First-principles data

cubic intermetallic V₁₄PdIr (Pm3̄m, #221)
functional: HSE06
highest zone-centre vibration of the computed cell: 350.1 cm⁻¹
energy of mixing from V7Ir and V7Pd in the Im-3m structure: -6.368 meV/atom

(100)-oriented tetragonal intermetallic BaLaAu₄ surface (I4̄m2, #119), 8.4 Å thick
functional: r2SCAN+SOC
density of states within about 0.2 eV of the Fermi level: 0.504 states/eV per atom

(100)-oriented monoclinic BaCuBSe₃ surface (C2/m, #12), 5.1 Å thick
functional: PBEsol
electron affinity: 3.12 eV

(001)-oriented orthorhombic intermetallic Ca₃InGa surface (Cmcm, #63), 10.5 Å thick
functional: r2SCAN+D4
work function: 3.09 eV